First-principles data

Rb2P3N3 (Fmmm) by OFR2 (remark: doubtful: the cell and its end members may not have kept one structure) → ΔE_mix vs. I4/mcm RbN3 and I4/mcm RbP3 113.6 meV atom⁻¹